DFT results

corundum (aluminum(III) oxide), point defect Ta(Al), 1×10^20 uncharged defects per cm³, each with 2 unpaired electrons by HSE06 (partly with r2SCAN force constants) + T-matrix and Boltzmann transport (remark: the same calculation in r2SCAN missed its lab check; leaves out scattering by the defect's spin or reorientation; the force constants are rough) → mean phonon-defect scattering rate from the force-constant change alone (2 THz) 1.2 ns⁻¹, mean phonon-defect scattering rate from the force-constant change alone (3 THz) 6.9 ns⁻¹, mean phonon-defect scattering rate from the force-constant change alone (4 THz) 25 ns⁻¹, mean phonon-defect scattering rate from the force-constant change alone (6 THz) 100 ns⁻¹, mean phonon-defect scattering rate from the force-constant change alone (8 THz) 120 ns⁻¹, mean phonon-defect scattering rate from the force-constant change alone (12 THz) 140 ns⁻¹
C [Fd-3m], Ni on C's site, charge +2, no free-carrier scattering, 1e20 defects/cm³ by PBEsol (partly with r2SCAN force constants) + T-matrix and Boltzmann transport (remark: the same calculation in r2SCAN missed its lab check on dopants that give free carriers; from a small supercell, whose images affect the defect strongly) → mean phonon-defect scattering rate from the force-constant change alone (4 THz) 0.31 ns⁻¹, mean phonon-defect scattering rate from the force-constant change alone (6 THz) 1.7 ns⁻¹, mean phonon-defect scattering rate from the force-constant change alone (8 THz) 6.9 ns⁻¹, mean phonon-defect scattering rate from the force-constant change alone (12 THz) 220 ns⁻¹, mean phonon-defect scattering rate from the force-constant change alone (16 THz) 120 ns⁻¹, mean phonon-defect scattering rate from the force-constant change alone (24 THz) 96 ns⁻¹
sphalerite zinc monoselenide, point defect H(Se), defect charge +1, H in a relaxed off-site position, scattering by free carriers excluded, 1e20 defects per cm³ by HSE06 (partly with r2SCAN force constants) + T-matrix and Boltzmann transport (remark: the same calculation in r2SCAN missed its lab check on dopants that give free carriers; the defect's scattering is probably a little low) → mean phonon-defect scattering rate from the force-constant change alone (0.5 THz) 0.33 ns⁻¹, mean phonon-defect scattering rate from the force-constant change alone (1 THz) 12 ns⁻¹, mean phonon-defect scattering rate from the force-constant change alone (1.5 THz) 110 ns⁻¹, mean phonon-defect scattering rate from the force-constant change alone (2 THz) 69 ns⁻¹, mean phonon-defect scattering rate from the force-constant change alone (3 THz) 63 ns⁻¹
diamond-cubic Ge [Fd-3m], interstitial Pt, neutral, 1e20 defects/cm³ by PBEsol (partly with r2SCAN force constants) + T-matrix and Boltzmann transport (remark: the same calculation in r2SCAN missed its lab check; from a small supercell, whose images affect the defect strongly; the host's gap nearly or wholly closes in this functional; rough, as an atom is too loosely held to be harmonic; sensitive to a small gap between the defect's levels) → mean phonon-defect scattering rate from the force-constant change alone (0.5 THz) 0.054 ns⁻¹, mean phonon-defect scattering rate from the force-constant change alone (1 THz) 53 ns⁻¹, mean phonon-defect scattering rate from the force-constant change alone (1.5 THz) 15 ns⁻¹, mean phonon-defect scattering rate from the force-constant change alone (2 THz) 92 ns⁻¹, mean phonon-defect scattering rate from the force-constant change alone (3 THz) 91 ns⁻¹, mean phonon-defect scattering rate from the force-constant change alone (4 THz) 72 ns⁻¹
IGZO [R3m, rhombohedral], point defect Be(Zn), ordered approximant, 1×10²⁶ neutral defects/m³ by r2SCAN + T-matrix and Boltzmann transport (remark: this method missed its lab check; the real, disordered material conducts heat much less well) → mean phonon-defect scattering rate from the force-constant change alone (0.5 THz) 0.018 ns⁻¹, mean phonon-defect scattering rate from the force-constant change alone (1 THz) 0.24 ns⁻¹, mean phonon-defect scattering rate from the force-constant change alone (1.5 THz) 1.6 ns⁻¹
zinc-blende gallium(III) antimonide, point defect Cu(i), N_defect = 1e20 cm^-3, charge state +1, free-carrier scattering omitted by r2SCAN + T-matrix and Boltzmann transport (remark: this method missed its lab check on dopants that give free carriers; the defect's scattering is probably a little low) → mean phonon-defect scattering rate from the force-constant change alone (0.5 THz) 0.013 ns⁻¹, mean phonon-defect scattering rate from the force-constant change alone (1 THz) 0.45 ns⁻¹, mean phonon-defect scattering rate from the force-constant change alone (1.5 THz) 15 ns⁻¹, mean phonon-defect scattering rate from the force-constant change alone (2 THz) 25 ns⁻¹, mean phonon-defect scattering rate from the force-constant change alone (3 THz) 13 ns⁻¹
3C-SiC [F-43m], Pb on C's site, charge +3, 3 unpaired electrons, no free-carrier scattering, 1e20 defects/cm³ by HSE06 (partly with r2SCAN force constants) + T-matrix and Boltzmann transport (remark: the same calculation in r2SCAN missed its lab check on dopants that give free carriers; the defect's scattering is probably a little low; leaves out scattering by the defect's spin or reorientation; from a small supercell, whose images affect the defect strongly) → mean phonon-defect scattering rate from the force-constant change alone (2 THz) 0.30 ns⁻¹, mean phonon-defect scattering rate from the force-constant change alone (3 THz) 1.6 ns⁻¹, mean phonon-defect scattering rate from the force-constant change alone (4 THz) 6.0 ns⁻¹, mean phonon-defect scattering rate from the force-constant change alone (6 THz) 240 ns⁻¹, mean phonon-defect scattering rate from the force-constant change alone (8 THz) 180 ns⁻¹, mean phonon-defect scattering rate from the force-constant change alone (12 THz) 140 ns⁻¹
w-indium mononitride, point defect La(In), charge state 0, 1×10²⁰ defects per cm³ by HSE06 (partly with r2SCAN force constants) + T-matrix and Boltzmann transport (remark: the same calculation in r2SCAN missed its lab check) → mean phonon-defect scattering rate from the force-constant change alone (0.5 THz) 0.038 ns⁻¹, mean phonon-defect scattering rate from the force-constant change alone (1 THz) 0.64 ns⁻¹, mean phonon-defect scattering rate from the force-constant change alone (1.5 THz) 3.9 ns⁻¹, mean phonon-defect scattering rate from the force-constant change alone (2 THz) 23 ns⁻¹, mean phonon-defect scattering rate from the force-constant change alone (3 THz) 34 ns⁻¹, mean phonon-defect scattering rate from the force-constant change alone (4 THz) 12 ns⁻¹